Relaxed structures from a DFT study of a free-standing 1.17 nm thick (111) film of HfN (Fm-3m); 9 atomic layers, both faces Hf-terminated

They can include metastable forms, forms that only their symmetry keeps from distorting, and reference structures, such as a clean host or a free molecule. Many lattices were held, and may come from another functional.

A film (5 Hf and 4 N atoms), relaxed in PBEsol:
9
Lattice="3.1866 0 0 1.5933 2.7597 0 0 0 25.4" pbc="T T F"
Hf 1.593 0.92 7.564
N 3.187 1.84 8.834
Hf 0 0 10.081
N 1.593 0.92 11.406
Hf 3.187 1.84 12.7
N 0 0 13.994
Hf 1.593 0.92 15.319
N 3.187 1.84 16.566
Hf 0 0 17.836

A film (5 Hf and 4 N atoms), relaxed in r2SCAN:
9
Lattice="3.1866 0 0 1.5933 2.7597 0 0 0 25.4" pbc="T T F"
Hf 1.593 0.92 7.499
N 3.187 1.84 8.814
Hf 0 0 10.052
N 1.593 0.92 11.39
Hf 3.187 1.84 12.7
N 0 0 14.01
Hf 1.593 0.92 15.348
N 3.187 1.84 16.586
Hf 0 0 17.901

A film (5 Hf and 4 N atoms, net moment 1.3 μB), relaxed in r2SCAN:
9
Lattice="3.1866 0 0 1.5933 2.7597 0 0 0 25.4" pbc="T T F"
Hf 1.593 0.92 7.499
N 3.187 1.84 8.813
Hf 0 0 10.055
N 1.593 0.92 11.389
Hf 3.187 1.84 12.7
N 0 0 14.011
Hf 1.593 0.92 15.345
N 3.187 1.84 16.587
Hf 0 0 17.901
